First-principles data

r2SCAN+U predicts that monoclinic Cr12O17 (space group C2, monoclinic) has a bulk modulus of 208 GPa.
r2SCAN+rVV10 gives tetragonal AgGa3 (space group P4/mmm, tetragonal) a density of 7.73 g/cm³, a cohesive energy of 2.97 eV/atom and a states at Fermi level of 0.31 per eV per atom.